AlN (aluminum nitride), Au substitutional on Al ($\mathrm{Au_{Al}}$), charge -1, spin 1/2, about C3v symmetry, nucleus: N with 4 Al at 1.91 Å, 3.05 Å from the atom with the most spin by r2SCAN on HSE06 geometries (remark: in a test radical the isotropic part was over 25% off the all-electron value) => ¹⁴N Fermi contact hyperfine constant 11.6 MHz, axial part b of the ¹⁴N hyperfine interaction (A∥ = a$_{iso}$ + 2b) 2.10 MHz
decomposition of chemisorbed or physisorbed CH$_2$CC to surface-bound CHCC and H on Si/Ti-terminated Ti$_5$Si$_3$(0001) by optB88-vdW//rev-vdW-DF2 (remark: not checked against measurements; the program warned about an electronic state) => reaction energy with each species adsorbed separately -1.12 eV
PbF$_2$(111) in the β phase, reaction Pb* + 2 F* + HNMe2(g) → Pb vacancy + PbF(NMe2)(g) + HF(g) at a top Pb atom (originally bonded to 7 F), cell area 1.35 nm² by ωB97M-V//r2SCAN+rVV10 (remark: r2SCAN+rVV10 missed its lab check on which materials etch; may include a rearrangement of the surface; the vacancy's form may be peculiar to r2SCAN+rVV10) => overall reaction energy per removed atom 3.64 eV
amorphous Ta$_2$O$_5$ with 4.7 OH groups/nm², C atom (in C4H10AlO; bonded to 3 H and Al) of the adsorbed product of the step O-H* + AlMe2(OiPr) → O-AlMe(OiPr)* + CH4, areal coverage of 0.79 per square nanometer by HSE06 ΔSCF on r2SCAN+rVV10 geometries (remark: its lab check passed, but had no case like this; one small patch, and a learned potential made the glass; the surface is metastable, as it has a lower form; the product may have lower forms) => binding energy E$_b$ of the carbon 1s level with respect to the vacuum level of the surface without adsorbates (calibrated to one measured line) 287.98 eV